Computed values

C₂Ti₃V (R-3m) was studied in MACE-MPA-0 (machine-learned potential), where its formation enthalpy equals -0.62 eV per atom.
MgP₄WZn₂ (I-42m) was studied in DFT (PBEsol), where its formation enthalpy equals -0.06 eV per atom.
S₆SrTa₂ (P-31m) was studied in MACE-MPA-0 (machine-learned potential), where its formation enthalpy equals -1.15 eV per atom.
Y4Te3S4 (C2/m) was studied in MACE-MPA-0 (machine-learned potential), where its formation enthalpy equals -1.71 eV per atom.
Cs₂H₅Na₃ (C2/m) was studied in PET-MAD-S 1.6 (machine-learned potential), where its formation enthalpy equals -0.22 eV per atom.
In3Al3PSb5 (P3m1) was studied in WC (remark: doubtful: it includes the strain energy of another functional's geometry), where its formation enthalpy equals -0.11 eV per atom.
Within vdW-DF2, Cu₂LaP₂Sr (P-3m1) (remark: doubtful: it includes the strain energy of another functional's geometry) is found to have a formation enthalpy of -0.89 eV per atom.
AuCa₂Ga₃ (Cm) was studied in hybrid DFT (HSE06) (remark: doubtful: it includes the strain energy of another functional's geometry), where its formation enthalpy equals -0.62 eV per atom.